Simulation summary

| compound | case | method | remark | ¹⁷⁷Hf Fermi contact hyperfine interaction [MHz] | axial part (A∥ − A_iso)/2 of the ¹⁷⁷Hf hyperfine tensor [MHz] |
|---|---|---|---|---|---|
| monoclinic hafnium(IV) oxide | W substituting for Hf complexed with Ba substituting for Hf (W_Hf–Ba_Hf), charge +1, spin 1/2, about C1 symmetry, nucleus: Hf with 8 O at 2.02 to 2.88 Å, 2.17 Å from the atom with the most spin | PBEsol on HSE06 geometries | a lower, rearranged state exists; the isotropic part lacks core polarization | -8.68 | -0.45 |